Simulation summary

DFT (r2SCAN) gives the Sc-In-Ga compound Sc4InGa (space group P-6m2) (remark: the magnetic order is undecided) a largest atomic moment of 0.40 μB, a magnetisation of 0.17 T, a size of the spin polarisation at Fermi level of 80 % and a lead of parallel spins over the best other order of 2 meV per magnetic atom.
When MgP2Si (chalcopyrite, I-42d) is measured, the density is 2.296 g/cm³ (X-ray). DFT (r2SCAN) predicts that MgP2Si (space group Pna2_1) has a density of 2.26 g/cm³, an energy above competing phases of -75 meV/atom and a cohesive energy of 3.81 eV/atom.
DFT (r2SCAN) gives CuTcO4 (space group P21/c) a bulk modulus of 151 GPa.
When AlAu2 (γ) is measured, the formation enthalpy is -104.7 kJ/mol. DFT (r2SCAN) predicts that MoSi2-type AlAu2 (space group I4/mmm) has an energy of formation of -0.31 eV per atom.
r²SCAN+rVV10 predicts that CoTaTe2 (space group P21/c) has a net moment of 0.00 μB per atom.
hybrid DFT (HSE06) predicts that Ba2PdO3 (space group Immm) has a net moment of 0.00 μB per atom.
derived from HSE06, and from the study of a defect (r²SCAN, against HSE06's band edges) gives B on Si's site in CdSiN2 (space group Pna21) a distance of the dopant's acceptor level from the nearer band edge of 0.85 eV.
DFT (r2SCAN) predicts that As3Hf4O18Sb (space group Cm) has a computed band gap of 3.96 eV.
DFT (r2SCAN) predicts that CaO5SiSn (space group C2/c) has a binding energy of a hydrogen-like donor of 45.04 meV, an orbital radius of a hydrogen-like donor of 11.0 Å and a static permittivity that screens a point charge of 15.2.
DFT (PBEsol) gives the hafnium niobium nitride Hf3NbN4 (space group I4/mmm) a density of 12.69 g/cm³, an energy above competing phases of 44 meV/atom and a states at Fermi level of 0.30 per eV per atom.
r²SCANh gives Ge9Mg6N16 (space group P1) an energy of formation of -0.56 eV per atom.
DFT (r2SCAN) gives Al2CaH4O8Si (space group I4_1/a) a net moment of 0.00 μB per atom.
DFT (r2SCAN) predicts that a dilute Cu solute in tungsten silicide W2Si (space group P4_2/mnm) has a heat of solution of Cu of -1.34 eV, a heat of solution of Cu at saturation of -1.34 eV, a change of volume by one atom of Cu of 0.2 Å³ and an excess of the heat at saturation over that from the element of 0.00 eV.
DFT (PBEsol) gives LiTi2B6 (space group C2/m) a net moment of 0.00 μB per atom.
rev-vdW-DF2 predicts that ternary skutterudite Co2Ge3Te3 has a net moment of 0.00 μB per atom.
DFT (r2SCAN) predicts that the lanthanum bismuth oxide La4Bi2O9 (space group P1) has a density of 6.22 g/cm³, an energy above competing phases of 96 meV/atom and a cohesive energy of 5.88 eV/atom.
r²SCAN+rVV10 predicts that a neutral vacancy on the vanadium sublattice in aluminum vanadium sulfide Al2VS4 (space group P-3m1) has a change of the net moment by a vacancy of 1.78 μB.
r²SCAN+U gives the potassium barium lead fluoride KBaPbF5 (space group P3m1) a volume of 20.3 Å³ per atom.
hybrid DFT (HSE06) predicts that ZrSnO4 (space group Cmmm) has a computed band gap of 3.89 eV.
DFT (r2SCAN) gives AgRbS2SeZr (space group Cmcm) a net moment of 0.00 μB per atom.
DFT (PBEsol) predicts that the Th-Zr-Bi compound ThZrBi (space group I4/mmm) has a net moment of 0.00 μB per atom.
DFT (r2SCAN) predicts that the calcium hafnium oxide CaHfO3 (space group Im-3) has a bulk modulus of 177 GPa.
r²SCAN+rVV10 gives the gallium telluride Ga2Te3 (space group P6_1) a volume of 31.3 Å³ per atom.
r²SCAN+rVV10 gives GaISe (space group Pca2_1) an energy of formation of -0.64 eV per atom.
DFT (r2SCAN) predicts that the copper arsenide Cu6As (space group P6_3/m) has a shear modulus of 40 GPa and a Young's modulus of 110 GPa.
DFT (r2SCAN) gives the lead zinc aluminum oxide PbZn7Al16O32 (space group P-43m) (remark: with spin-orbit coupling) an energy above competing phases of 51 meV/atom.
DFT (r2SCAN) predicts that the La-Ir-In compound La12IrIn4 (space group Im-3m) (without spin polarization) has an energy of formation of -0.43 eV per atom.
r²SCAN+rVV10 predicts that Ba4N2I (space group P2/m) has an elongation of the equilibrium shape of 1.11, a flatness of the equilibrium shape of 1, a share of the equilibrium shape on its main form of face of 56 %, a mean surface energy of the equilibrium shape of 0.30 J/m², a formation energy of a 5 nm particle of -0.886 eV per atom and a sphericity of the equilibrium shape of 0.86.
r²SCAN+U predicts that the copper gallium vanadium oxide CuGa3V4O16 (space group P2/m) has a shear modulus of 62 GPa and a Young's modulus of 157 GPa.
r²SCAN+rVV10 gives the Pt-Cu-Ag compound Pt3CuAg5 (space group Imm2) a volume of 15.7 Å³ per atom.
DFT (r2SCAN) gives a (100)-oriented surface of Li-Sm-Ni compound LiSm4Ni (space group F-43m) (without spin polarization) a surface energy of 0.96 J/m².
DFT (r2SCAN) predicts that AsSY (space group Pnma) has a volume of 20.8 Å³ per atom.